Calculated properties

We ran vdW-DF2 on tBuCOOH adsorbed on TiN(111), with a full layer of O in the places of the next N (adsorbed without dissociation, 1.08/nm²) (remark: an idealized termination; at best metastable, as a reacted form is lower in r2SCAN+rVV10; a bond of the surface opens) and found that its shortest O-Ti bond length between adsorbate and surface is 2.04 Å.